First-principles data

1. a-GaZnO (Ga:Zn = 5:1), O atom (bonded to 3 Ga; 3.15 Å from the defect) at interstitial H (charge +1; as a hydroxyl; nearest metals Ga at 2.4 Å, Ga at 2.5 Å, Ga at 2.5 Å, Zn at 3.0 Å and Ga at 3.1 Å): LAK on r2SCAN geometries (remark: such values missed their lab check; a learned potential made the glass) ¹⁷O C_Q 6.11 MHz
2. RhSi [Pnma, no. 62], argon at an interstitial site, most stable site, Ar takes a site of Si and pushes that atom out, Ar next to 4 Rh and 3 Si, host Si displaced off the lattice sites, Ar taken from Ar gas: r²SCAN (remark: not checked against measurements; the small cell strains the interstitial, raising its energy) solution energy E_sol excluding zero-point energy 9.20 eV, zero-point-corrected energy of solution ΔE_sol 9.25 eV
3. RuSi [Pm3̄m, no. 221], Hf solute, rich limits set by the pure elements or spontaneous vacancies, ignoring other compounds: r²SCAN (remark: this method missed its lab check) activation energy for Si-vacancy-mediated diffusion at equilibrium under Ru-rich conditions, referenced to the most stable site 3.98 eV, Si-rich equilibrium activation enthalpy of diffusion via V_Si, with its most stable site as the zero of energy 4.25 eV
4. β-Ga₂O₃ [C2/m, no. 12], beryllium–lithium defect pair (Be_Ga–Li_Ga), charge 0, spin 1/2, on the Ga site with 4 O at a mean 1.84 Å and the Ga site with 4 O at a mean 1.84 Å, about C1 symmetry, nucleus: Ga with 4 O at 1.82 to 1.87 Å, 1.87 Å from the atom with the most spin: HSE CQ(⁶⁹Ga) -20.9 MHz, η_EFG 0.59, Voronoi spin population of the atom -0.004 electrons, s contribution to the site's PAW-sphere spin magnetisation -0.004 electrons, p contribution to the site's PAW-sphere spin magnetisation -0.007 electrons, integrated d spin density inside the atomic PAW sphere 0.005 electrons